Calculated properties

DFT-PBEsol predicts that RuPb2 [I4/mcm, No. 140] (at 1.5 GPa) has a lowest optical phonon at the zone centre (negative if imaginary) of 51.57 cm⁻¹. PET-MAD-S 1.6+D3(BJ) (machine-learned potential) gives SO2 [P212121, No. 19] a lowest optical phonon at the zone centre (negative if imaginary) of 47.60 cm⁻¹. DFT-PBEsol predicts that Ba3CdN2O [P4/mmm, No. 123] (on the lattice of Ba3CoN2O) has a lowest optical phonon at the zone centre (negative if imaginary) of 48.92 cm⁻¹. DFT (r2SCAN) predicts that ramsdellite-type TiO2 (at 5 GPa) has a lowest optical phonon at the zone centre (negative if imaginary) of 85.77 cm⁻¹. DFT (LDA) gives Mg3GaN [Pm-3m, No. 221] a lowest optical phonon at the zone centre (negative if imaginary) of 159.9 cm⁻¹. PET-OMat-S+D3(BJ) (machine-learned potential) gives Cs2SCl4Br2 [I4/mmm] a lowest optical phonon at the zone centre (negative if imaginary) of 44.91 cm⁻¹. hybrid DFT (HSE06) predicts that LaPtSn [P-6m2] has a lowest optical phonon at the zone centre (negative if imaginary) of 79.79 cm⁻¹. PET-OMAD-S (machine-learned potential) predicts that Sn8Si7C [R3m, No. 160] has a lowest optical phonon at the zone centre (negative if imaginary) of 20.33 cm⁻¹. rVV10 predicts that Mg2ScPb [P4/mmm, No. 123] has a lowest optical phonon at the zone centre (negative if imaginary) of 117.4 cm⁻¹. DFT-PBEsol predicts that SrCaPI [R3m] has a lowest optical phonon at the zone centre (negative if imaginary) of 64.88 cm⁻¹, a mean electronic relative permittivity of 6.106, a mean lattice thermal conductivity at 300 K of 1.984 W/(m K), a lattice thermal conductivity across the c axis at 300 K of 2.327 W/(m K), a lattice thermal conductivity along the c axis at 300 K of 1.296 W/(m K) and a mean lattice thermal conductivity at 300 K with a single isotope of each element of 1.990 W/(m K). DFT (r2SCAN) gives BaSrSn2N4 [I-4, No. 82] (-1% uniaxial strain along [110]) a lowest optical phonon at the zone centre (negative if imaginary) of 105.7 cm⁻¹, a mean electronic relative permittivity of 6.050 and a long-wavelength refractive index (mean over directions) of 2.460. DFT-PBEsol predicts that ZnInAsS [R3m, No. 160] has a lowest optical phonon at the zone centre (negative if imaginary) of 49.34 cm⁻¹. DFT (r2SCAN) gives Zr4AlN3 [Pm-3m, No. 221] a lowest optical phonon at the zone centre (negative if imaginary) of 115.2 cm⁻¹. DFT-PBEsol predicts that SrCaIr4Ge4 [Cmmm, No. 65] (+1.5% biaxial strain in the (001) plane, other dimensions held) has a lowest optical phonon at the zone centre (negative if imaginary) of 74.12 cm⁻¹. DFT (r2SCAN) gives K2CdBr2Cl2 [C2/m, No. 12] a lowest optical phonon at the zone centre (negative if imaginary) of 51.99 cm⁻¹. DFT (r2SCAN) gives Ag2InGaSe4 [I-42m] a lowest optical phonon at the zone centre (negative if imaginary) of 33.82 cm⁻¹.